DFT results

DFT-HSE06 predicts that As on N's site next to Zn on Ga's site in wurtzite GaN (P63mc) (charge 0, spin 1/2, about Cs symmetry, nucleus: Ga with 3 N at 1.92 to 1.93 Å and 1 As at 2.29 Å, 2.29 Å from the atom with the most spin) has a quadrupole coupling eQVzz/h of ⁶⁹Ga of 16.2 MHz, a field-gradient asymmetry η of 0.43, a net spin on the atom (in its Voronoi cell) of 0.011 electrons, a net s spin on the atom (in its PAW sphere) of -0.002 electrons and a net d spin on the atom (in its PAW sphere) of 0.005 electrons.